## Sr2Ca2Mn3FeO12 (Pm)
r²SCAN+U results
d_NN(Mn–O): 1.88 Å
d_NN(Fe–O): 1.90 Å
d_NN(Ca–O): 2.36 Å
d_NN(Sr–O): 2.46 Å

## AcPt3Zn2 (P6/mmm)
DFT (r2SCAN) results
electronic DOS at the Fermi energy: 0.32 per eV per atom

## LaInGe (P3m1)
DFT (r2SCAN) results
electron occupation of the 5p subshell per indium atom: 2.0
occupied In 5p band centre relative to E_F: -3.08 eV
electron occupation of the 4s subshell per germanium atom: 1.3
occupied Ge 4s band centre relative to E_F: -8.91 eV
electron occupation of the 4p subshell per germanium atom: 2.8
occupied Ge 4p band centre relative to E_F: -2.97 eV

## TaNbGaC (P63mc)
DFT (r2SCAN) results
elastic modulus c11: 338 GPa
elastic modulus c12: 102 GPa
elastic modulus c13: 151 GPa
elastic modulus c33: 311 GPa
elastic modulus c44: 147 GPa

## TlPdTeO6 (P-31c)
DFT (r2SCAN) results
plasma frequency: 2.02 eV
Fermi velocity v_F (rms): 2.27 ×10⁵ m/s
ρλ: 30.2 ×10⁻¹⁶ Ω m²
minimum plasma frequency: 1.88 eV
largest principal value of ω_p: 2.09 eV
ρλ product along the best axis: 28.1 ×10⁻¹⁶ Ω m²

## CrSI (Pmmn)
r²SCAN+rVV10 results
energy above the convex hull: 11 meV/atom
cohesion energy: 3.62 eV per atom
density: 4.56 g/cm^3
formation enthalpy with spin-orbit coupling: -0.857 eV per atom

## Sc3Ni6In2 (Im-3m)
DFT (r2SCAN) results
imaginary part of the interband dielectric function at 3 eV: 9.7
imaginary part of the interband dielectric function at 5 eV: 6.3

## Ca2PoI2 (P-3m1)
r²SCAN+rVV10 shifted to the HSE06 gap results
long-wavelength index of refraction: 2.19
high-frequency dielectric constant: 4.79
index of refraction at 589 nm: 2.31
birefringence Δn at long wavelengths: 0.036
Δn at 589 nm: 0.058
Abbe's number: 12

## BaNi2In (R-3m)
DFT (r2SCAN) results
small-sphere absorption in water over the 400–700 nm range: 24 μm²/μm³
small-sphere absorption in water over the 700–1350 nm range: 7.7 μm²/μm³

## KLiThTe3 (P21/m)
r²SCAN+rVV10 results
d_NN(Li–Te): 2.77 Å
d_NN(Th–Te): 3.04 Å
d_NN(K–Te): 3.59 Å

## SrZrTe4 (Cmcm)
r²SCAN+rVV10 results
small-sphere absorption in water over the 400–700 nm range: 18 μm²/μm³
small-sphere absorption in water over the 700–1350 nm range: 4.9 μm²/μm³

## Fe9Rh7 (Pm-3m)
DFT (r2SCAN) results
modulus of rigidity (G): 95.9 GPa
tensile modulus: 250 GPa
Poisson ratio: 0.30
density: 9.59 g/cm^3
bulk modulus under hydrostatic loading: 210 GPa
universal anisotropic index: 0.37